r²SCAN run on (001)-oriented orthorhombic YRhGe₂ surface in Immm, no. 71, top layer 2 Ge, then 2 Rh finished: electron work function = 4.71 eV
r²SCAN run on CrFeCoGe in Imm2, (101) surface, ending in half a plane of Fe over Ge finished: electron work function = 3.93 eV
r²SCAN run on (001)-oriented tetragonal LaAu₂Si₂ surface in I4/mmm, no. 139, top layer Si, then La finished: electron work function = 4.79 eV
r²SCAN run on Nb3Ru5B2 in P4/mbm, (100) surface, ending in B over Ru finished: electron work function = 4.56 eV
r²SCAN run on orthorhombic VAs (vanadium monoarsenide) in Cmcm, no. 63, (010) facet, top layer As, then 2 V finished: electron work function = 5.05 eV
r²SCAN run on (103)-oriented tetragonal GdRu₂Ge₂ surface in I4/mmm, no. 139, top layer Ru, then Ge finished: electron work function = 4.20 eV
r2SCAN+rVV10 run on Sc4Bi3Te in Cmmm, (010) surface, ending in Sc2Bi2 over Sc2BiTe finished: electron work function = 3.89 eV
r²SCAN run on Ti5Si2P2 in Cmce, (110) surface, ending in half a plane of TiP over TiP finished: electron work function = 4.30 eV
r²SCAN run on Ag6PtF12 in R-3, (10-11) surface, ending in F over AgF finished: electron work function = 6.21 eV
r²SCAN run on cubic TbAl₂ (terbium dialuminide) in Fd-3m, no. 227, (110) facet, top layer Al, then TbAl finished: electron work function = 4.36 eV
r²SCAN run on (110)-oriented filled skutterudite LaPt₄Ge₁₂ surface, top layer Ge, then 2 Ge finished: electron work function = 4.24 eV
r²SCAN run on (111)-oriented cubic Cr₃Pt surface in Pm-3n, no. 223, top layer half a layer of Pt, then 3 Cr finished: electron work function = 4.07 eV
r²SCAN run on (001)-oriented tetragonal TaRuPd₂ surface in P4/mmm, no. 123, top layer 2 Pd, then TaRu finished: electron work function = 4.23 eV
r²SCAN run on (100)-oriented cubic MgInCr₄Se₈ surface in F-43m, no. 216, top layer half a layer of In, then 2 Se finished: electron work function = 5.04 eV
r²SCAN run on (101)-oriented tetragonal CeRu₂P₂ surface in I4/mmm, no. 139, top layer P, then Ru finished: electron work function = 4.70 eV
r²SCAN run on Y4C7 in P21/c, (10-2) surface, ending in C over YC, C and Y finished: electron work function = 3.38 eV
r²SCAN run on ScZrAl2 in P4/mmm, (001) surface, ending in Al over Zr finished: electron work function = 3.80 eV
r²SCAN run on (110)-oriented C15 CaAl₂ surface in Fd-3m, no. 227, top layer CaAl, then Al finished: electron work function = 3.14 eV
r²SCAN run on (001)-oriented tetragonal SrAu₄Al₈Si surface in P4mm, no. 99, top layer Sr, then Si finished: electron work function = 2.04 eV
r²SCAN run on (110)-oriented tetragonal MgGaN surface in P4/nmm, no. 129, top layer MgGaN, then MgGaN finished: electron work function = 3.87 eV
r²SCAN run on (101)-oriented tetragonal La₄Sn₂O surface in I4/mmm, no. 139, top layer La, then Sn finished: electron work function = 2.54 eV
r²SCAN run on (111)-oriented monoclinic VB₃ surface in C2/m, no. 12, top layer B, then B and V finished: electron work function = 4.86 eV
r²SCAN run on (101)-oriented tetragonal FeIr₃ surface in I4/mmm, no. 139, top layer half a layer of Fe, then Ir finished: electron work function = 4.62 eV
r²SCAN run on monoclinic VP₂ (vanadium diphosphide) in C2/m, no. 12, (100) facet, top layer P, then P and V finished: electron work function = 4.76 eV